r2SCAN predicts that Pb2HgZnS4 (R3m) has a mean atomic volume of 28.2 Å^3/atom.
OFR2 predicts that intermetallic MgIr2Sn2 (P4/nmm, #129) has a mean atomic volume of 20.1 Å^3/atom.